{"compound": "ordered MoS1.5Te0.5", "space_group": "Pmc21, no. 26", "method": "rVV10", "lowest zone-center optical phonon frequency (negative if imaginary) [1/cm]": 25.72}
{"compound": "V3Al", "space_group": "Cmmm", "system": "(010) surface, 8.5 Å film", "method": "DFT-PBEsol", "work function Φ [eV]": 4.65}
{"compound": "At2BrCl5", "space_group": "Cm", "method": "r2SCAN+D3(BJ)", "remark": "doubtful: it relaxed to a cell whose proportions differ from the given one's by over 8%", "static dielectric constant": 8.8}
{"compound": "bis(hydrazine)manganese(II) chloride (MnN4H8Cl2)", "space_group": "C2/m, no. 12", "method": "DFT-HSE06", "calculated largest gap near EF [eV]": 4.860, "calculated ε(lowest unoccupied) − ε(highest occupied) [eV]": 4.860, "largest on-site spin moment [μ_B]": 4.505}
{"compound": "N6ScY5", "space_group": "C2/m, no. 12", "method": "PET-OMat-S+D3(BJ) (machine-learned potential)", "bulk modulus K [GPa]": 166}
{"compound": "AuCoS2(11-20) surface", "space_group": "P63/mmc, no. 194", "system": "8.3-Å-thick slab", "method": "DFT-r2SCAN", "specific surface energy [J m⁻²]": 0.89}
{"compound": "Br5ClCs2Ge", "space_group": "I4mm, no. 107", "method": "DFT-r2SCAN", "cell parameter a [Å]": 7.589, "lattice parameter c [Å]": 10.82}
{"compound": "Pd3Se", "space_group": "I-4", "system": "(110) surface, 14.3 Å film", "method": "DFT (LDA)", "DOS within ~0.2 eV of EF [states/eV per atom]": 0.524}
{"compound": "Br4Cl2CsLiTe", "space_group": "C2, no. 5", "method": "DFT-PBEsol", "average high-frequency dielectric constant": 3.479, "direction-averaged n(0)": 1.865}
{"compound": "MnP4", "space_group": "Cc", "system": "Ru substituting for Mn (site 2 of 2), 1 in 8", "method": "WC", "net spin magnetic moment per cell [μ_B]": 1, "largest on-site spin moment [μ_B]": 0.683}
{"compound": "HfSeTe2", "space_group": "Pm, no. 6", "method": "r2SCAN+D3(BJ)", "bulk modulus K [GPa]": 34}
{"compound": "AsLaORh", "space_group": "P4/nmm, no. 129", "system": "neutral La monovacancy (VLa), supercell size: 32 atoms", "method": "DFT-r2SCAN", "mean outward displacement of first-shell atoms from the defect site [Å]": 0.246, "largest atomic shift in the host crystal [Å]": 0.248}